[r2SCAN+rVV10] individual Si atom on an uncovered NiAl(110) substrate: shortest distance to an Ni atom at the transition state of the lowest-barrier hop = 2.16 Å, saddle-point height over the outermost atom of the clean surface, lowest-energy hopping path = 1.81 Å, Bader charge at the saddle point of the lowest-barrier hop = -0.08 e, adatom local spin magnetic moment, magnitude, by Hirshfeld analysis at the saddle of the minimum-barrier hop = 0.00 μ_B
[r2SCAN on HSE06 geometries] boron nitride (BN) in F-43m, cubic, N_B, charge +1, spin 1/2, about C3v symmetry, nucleus: N with 4 B at 1.55 to 1.57 Å, 2.4 Å from the atom with the most spin, mean of 3 alike: quadrupolar coupling constant C_Q for nitrogen-14 = -0.17 MHz, net unpaired spin inside the atomic Voronoi polyhedron = 0.023 electrons
[DFT-r2SCAN] molybdenum monocarbide (MoC) in P-6m2, hexagonal, La_Mo, rich limits set by the pure elements or spontaneous vacancies, ignoring other compounds (remark: not checked against measurements): dissolution energy of La from bulk La (Mo-rich) = 6.13 eV, dissolution energy of La from bulk La (C-rich) = 5.70 eV
[rev-vdW-DF2//r2SCAN+rVV10] (101) face of α-cristobalite (SiO2) bearing 4.9 single silanols (≡Si–OH) per square nanometre, reaction La-O-H* + Zr(NMe2)4 → La-O-Zr(NMe2)3* + HNMe2 (next cycle's ligand exchange; following O-H* + LaCp3 → O-La(C5H5)2* + CpH and then O-La(C5H5)2* + H2O → O-La(C5H5)(OH)* + CpH and then O-La(C5H5)(OH)* + H2O → O-La(OH)2* + CpH; the grafted La is bonded to two O and two OH of the surface), 1.63 nm² cell (remark: not checked against measurements; includes a rearrangement of the surface; other bonds change too; the starting surface has a lower form): reactant adsorption energy (negative if bound) = -2.43 eV
[r2SCAN+rVV10] clean Ru(0001), band of the wag of CH2 bonded to C and three Ru (one mode per cell) at the reacting site before the step ZnEt* → Zn* + Et* (earlier: ZnEt2 dissociates at its bond to Et), 1.0 nm² cell: contribution of the assigned motion to the band = 71 %
[DFT-HSE06] As substituting for Ga near the interface of HfO2 on GaAs(110), 4.9 Å into the GaAs from interface 2, the lower (110) face of GaAs against HfO2, at a site bonded to 4 As (remark: one site in one model; this method missed its lab check): Fermi level above the amorphous HfO2 VBM at which charge states +1 and 0 have equal formation energy = 3.80 eV, E_c − E(+1/0), amorphous HfO2 = 1.76 eV, defect transition level (0/-2) above E_V of GaAs = 1.25 eV, trap depth below the GaAs conduction band edge, 0/-2 transition = 0.00 eV, Fermi level above the amorphous HfO2 VBM at which charge states 0 and -2 have equal formation energy = 4.41 eV, E_c − E(0/-2), amorphous HfO2 = 1.15 eV
[RPBE//r2SCAN+rVV10] restructured bare (001) surface of monoclinic ZrO2 following exchange of 2.8 oxygen atoms per nm² for 2 Cl apiece, reaction O(surface) + Cl2(g) → 2 Cl(surface) + 1/2 O2(g), 1.07 nm² cell (remark: not checked against measurements; a rebuilt layer, which a real surface needn't reach): average reaction energy from zero to this coverage = -0.50 eV
[DFT-r2SCAN] oxygen-vacancy–hydrogen complex near the amorphous SiO2/amorphous InGaZnO4 interface (model no. 2), 6.6 Å into the amorphous InGaZnO4 from interface 1 (remark: one site in one model; one charge is only metastable; the passivant doesn't stay bonded at the defect; the defect moves or rebonds away from this site; an unsure charge correction; its depth differs with its charge; the same calculation in HSE06 missed its lab check): Fermi level above the amorphous InGaZnO4 VBM at which charge states +3 and +2 have equal formation energy = 4.10 eV, Fermi level above the amorphous InGaZnO4 VBM at which charge states +3 and +1 have equal formation energy = 2.53 eV
[rev-vdW-DF2 on r2SCAN+rVV10 geometries] In2O3 with an amorphous structure, one H2 molecule (remark: not checked against measurements; a learned potential made the glass; for the intact gas, which may also react with the glass): binding energy at the deepest site in the host (free gas as zero, negative if bound, median across 5 cells) = 0.47 eV
[r2SCAN on r2SCAN+rVV10 geometries] ZrSiO4 with an amorphous structure, one Ne atom, at one cell's bottleneck, in a ring of 5 Zr, 4 Si and 9 O atoms, centred 2.06 Å from the nearest atom of the undisturbed glass, closest contact Ne to O 2.34 Å (remark: not checked against measurements; a learned potential made the glass): permeation energy barrier ΔE_perm (top of the easiest pathway through the glass, with the free gas as zero) = 0.90 eV, E_a for diffusion (highest transition state on the easiest route through the glass vs. the most stable site) = 0.81 eV
[DFT-PBEsol] a single Zr adatom on monolayer 1T-ZrS2 (remark: the same calculation in r2SCAN+rVV10 missed its lab check on metal adatoms): adsorption energy relative to the free atom (negative = bound) = -6.705 eV
[r2SCAN on HSE06 geometries] monoclinic hafnium oxide, Al_Hf–Ta_Hf pair, charge +1, spin 1/2, about C1 symmetry, nucleus: O with 1 Al at 1.84 Å and 2 Hf at 2.04 to 2.14 Å, 2.64 Å from the atom with the most spin (remark: a lower, rearranged state exists): oxygen-17 quadrupole coupling constant (QCC) = -1.00 MHz, net unpaired spin inside the atomic Voronoi polyhedron = 0.068 electrons
[ωB97M-V/SMD//B3LYP-D4] second transition state in the aqueous cleavage of the Sn-O bond of Sn(OH)3-OGa(OH)2(H2O) (a cluster model of an oxide of In, Ga, Zn or Sn, such as IGZO or ITO) by H3PO4, 3 further explicit waters, etchant at 1 mol/L, a path on which the metal first binds the new group; at this point: Sn-O breaks and 2 H transfers: Wiberg bond order between the central Sn and the leaving O = 0.20, intrinsic atomic orbital partial charge on the central tin atom = 1.96 e, net atomic charge of the leaving O from IAO population analysis = -0.74 e
[DFT-r2SCAN] a-GaZnO (Ga:Zn = 5:1), O atom (bonded to 3 Ga at 1.87 to 1.91 Å), defect-free, quenched sample 7 (remark: such values missed their lab check; a learned potential made the glass): ¹⁷O quadrupolar coupling constant C_Q = 5.91 MHz, asymmetry η_Q of the quadrupole coupling tensor = 0.34
[optB88-vdW//rev-vdW-DF2] cleavage of SiH3Cl* into SiH3* + Cl* on a δ-Ni2Si(100) slab (cell axes b < a < c) terminated by Ni and pre-covered by 13.4 Si per nm², 1.05 nm² cell (remark: the same calculation in rev-vdW-DF2 missed its lab check on clean surfaces' barriers; the surface itself rearranges): activation barrier for the back reaction starting from separately adsorbed products = 1.86 eV
[DFT-r2SCAN] L12 Al3Sc Σ5 (310)[001] STGB containing Mg substituted for Al, 1.89 solute atoms per nm²: nearest-neighbor Mg-Al distance (shortest) = 2.78 Å, nearest-neighbor Mg-Sc distance (shortest) = 2.99 Å, dilation normal to the GB plane relative to the clean GB = 0.04 Å
[LAK on r2SCAN geometries] a-InGaO (In:Ga = 2:1), O atom (bonded to 2 In and 1 Ga; 2.59 Å from the defect) at an O vacancy holding one H (charge -1; as H on metal; the missing O was bonded to 1 In and 2 Ga; nearest metals In at 1.7 Å, Ga at 1.9 Å, Ga at 2.4 Å, In at 3.2 Å and Ga at 3.4 Å) (remark: such values missed their lab check; a learned potential made the glass; it may ionize in a larger cell; metals trap two of the electrons, and in HSE06 such forms are almost never as stable as charge +1): ¹⁷O quadrupolar coupling constant C_Q = 4.89 MHz
[LAK on r2SCAN geometries] a-InGaO (In:Ga = 1:5), O atom (bonded to 1 In and 2 Ga; 2.84 Å from the defect) at interstitial H (charge -1; as H on metal; nearest metals Ga at 1.5 Å, Ga at 2.6 Å, Ga at 2.7 Å, In at 2.8 Å and Ga at 3.1 Å) (remark: such values missed their lab check; a learned potential made the glass; usually not the lowest form at this charge; includes a lasting rearrangement of the glass): ¹⁷O quadrupolar coupling constant C_Q = -5.10 MHz
[DFT-r2SCAN] zinc-blende gallium arsenide, S_As–Si_Ga pair, charge 0, C3v symmetry, atom: the defect's Si, with 3 As as neighbours: largest eigenvalue of the on-site force-constant matrix (all other atoms held fixed) = 8.15 eV/Å², intermediate principal value of the onsite force-constant tensor Φ_ii (all other atoms clamped) = 8.04 eV/Å², on-site force constant along the softest direction (all other atoms fixed) = 6.81 eV/Å²
[HSE06 on r2SCAN geometries] a-InZnO (In:Zn = 1:2), O atom (bonded to 3 In and 1 Zn; 3.41 Å from the defect) at an O vacancy (charge +2; the missing O was bonded to 2 In and 2 Zn; nearest metals Zn at 2.2 Å, Zn at 2.7 Å, In at 2.8 Å, In at 3.0 Å and Zn at 3.1 Å) (remark: such values missed their lab check; a learned potential made the glass): ¹⁷O quadrupolar coupling constant C_Q = 2.39 MHz
[DFT-PBEsol] copper (Cu) in Fm-3m, cubic, random substitution of copper by niobium, 2.9 per 100 lattice sites: smallest nearest-neighbour separation between niobium atoms = 2.57 Å, shortest Nb–Cu distance = 2.54 Å, smallest nearest-neighbour separation between copper atoms = 2.43 Å
[ωB97M-V/SMD//B3LYP-D4] the third transition state in the aqueous cleavage of the Si-N bond of Si(OSiH3)3-NHSiH3 (a cluster model of silicon oxynitride) by HF2⁻ with NH4⁺, 3 further explicit waters, etchant at 1 mol/L, its parts already together, associative path; at this point: Si-N breaks: Wiberg bond order between the central Si and the leaving N = 0.16, intrinsic atomic orbital partial charge on the central silicon atom = 1.95 e, net atomic charge of the leaving N from IAO population analysis = -0.99 e
[harmonic transition-state theory on rev-vdW-DF2] Mo(C6H6)2* → Mo(C6H6)* + C6H6* on Mo(110) precovered with 11.4 O atoms/nm², 1.75 nm² cell (remark: this method missed its lab check on clean surfaces' barriers; includes a transfer of charge that depends on the cell, and is probably overstated; the layer has a lower arrangement that the search missed; the path may rise further; only an estimate, as no saddle converged): log₁₀ of the forward rate constant k_f (s⁻¹) at 200 °C = 5.2, log₁₀ of the forward rate constant k_f (s⁻¹) at 300 °C = 6.5, log₁₀ of the forward rate constant k_f (s⁻¹) at 400 °C = 7.3
[HSE06 on r2SCAN geometries] CdTe (F-43m) with Cl on 3.12% of the Te sites (4.5×10²⁰ cm⁻³), periodic array of neutral dopants, at the undoped r2SCAN+rVV10 lattice, no spin-orbit coupling (remark: not checked against measurements): ΔE_V on doping (host-core aligned) = -0.069 eV, Bloch character retained by the valence band edge = 95 %, Cl character at the top of the valence band = 0.3 %, CBM energy of the doped crystal relative to the pristine CBM, after alignment at the host cores = -0.185 eV, CBM spectral weight = 94 %, Cl character at the bottom of the conduction band = 1.4 %
[RPBE ΔSCF on r2SCAN+rVV10 geometries] clean Co(0001), Cl atom (bonded to Ta, and to Co of the surface; one of 2 alike) of intact adsorbed TaCl5, coverage 1.19 per nm² (remark: its lab check passed, but had no case like this): Cl 2p3/2 binding energy (referenced to the Fermi level, calibrated to one measured line) = 198.81 eV
[RPBE//r2SCAN+rVV10] bare InN(10-10) surface, reaction Ga(CH3)3(g) → Ga(CH3)2* + CH3* (dissociative adsorption; Ga(CH3)2 goes to the N atom and CH3 to the In atom) at two top atoms that face each other across a trough (bare In and bare N), 1.61 nm² cell (remark: not checked against measurements): adsorption energy before reaction (negative if bound) = -0.40 eV, reaction energy ΔE, separated reactants → product = -0.82 eV
[rev-vdW-DF2//r2SCAN+rVV10] OH-covered a-Ta2O5 with 4.7 OH nm⁻², reaction O-H* + O-TaCl4* → (O)2TaCl3* + HCl (later ligand exchange; following O-H* + TaCl5 → O-TaCl4* + HCl; the grafted Ta is bonded to one O of the surface; one surface proton has also moved), 1.27 nm² cell (remark: not checked against measurements; includes a rearrangement after desorption; may be largely strain; one patch of a glass that a learned potential made): desorption energy E_des (gaseous product) = 0.03 eV
[LAK on r2SCAN geometries] a-In–Ga–Zn–O with cation ratio In:Ga:Zn = 2:1:3, O atom (bonded to 2 In and 2 Zn; 3.20 Å from the defect) at an O vacancy with one H 3.6 Å away (charge -1; as H on metal; the missing O was bonded to 1 In, 2 Ga and 1 Zn; the metals nearest to the vacant site are Ga at 1.3 Å, In at 1.7 Å, Zn at 2.7 Å, Ga at 3.1 Å and Zn at 3.3 Å) (remark: such values missed their lab check; a learned potential made the glass; metals trap two of the electrons, and in HSE06 such forms are almost never as stable as charge +1): ¹⁷O quadrupolar coupling constant C_Q = 2.83 MHz
[LDA on r2SCAN+rVV10 geometries] free-standing rutile (P42/mnm) GeO2(001) slab with 10 cation layers, 2×2 cell, with 4 H2O taken up on each face per 78 Å² cell (remark: not checked against measurements): 0 K formation energy E_f relative to bulk rutile (P42/mnm) and H2O(g) = 106.5 meV per cation
[RPBE at r2SCAN's lattice] wurtzite AlN in P63mc, Y on Al's site next to interstitial N, charge +2, C1 symmetry, local vibrational mode: the only one, mainly a stretch of N-N: harmonic frequency = 1695 cm-1
[r2SCAN-D4//ωB97X-D3(BJ)] the gas-phase dissociative electron attachment e⁻ + Mg(OH)(Me-amd) → Mg(OH) + Me-amd⁻, Me-amd: N,N'-dimethylacetamidinato (remark: not checked against measurements): thermodynamic energy threshold E_thr at 0 K = 2.51 eV
[ωB97M-V//r2SCAN+rVV10] LaCl3 (bulk) in P63/m, etch reaction LaCl3(s) + 3 iPrOH(g) → La(OiPr)3(g) + 3 HCl(g) (remark: only r2SCAN+rVV10 has a lab check's verdict): overall reaction energy per removed atom = 5.57 eV